Simulation summary

According to r²SCAN+U, orthorhombic Cu2Ni2O5 (Pnnm) has a density ρ of 5.93 g/cc.

At the diffusion Monte Carlo on cohesion (with LDA's fixed nodes) level, BeB10CAs2 (Cm) shows an atomisation energy per atom calculated with diffusion QMC of 5.59 eV per atom.